DFT results

BiSb3As4Se4 (Cm) by rev-vdW-DF2 → volume 27.2 Å³ per atom
CoIr<sub>4</sub>Mo<sub>3</sub> (#35) by r2SCAN → density of states within about 0.2 eV of the Fermi level 0.978 states/eV per atom, shear modulus (Hill average) 136.7 GPa, Young's modulus (Hill average) 357.7 GPa, Poisson's ratio (Hill average) 0.308, longitudinal speed of sound in a polycrystal 5.515 km/s, transverse speed of sound in a polycrystal 2.903 km/s
InAl4P4As (Imm2) by SevenNet-l3i5 (machine-learned potential) → formation energy -0.53 eV per atom
HP-clinoenstatite magnesium metasilicate, (100) in-plane biaxial strain of +2% by mBEEF → calculated band gap 5.68 eV [experiment: unstrained MgSiO3 (enstatite, Pbca): band gap = 8.8 eV (300 K, normal-incidence specular reflectance)]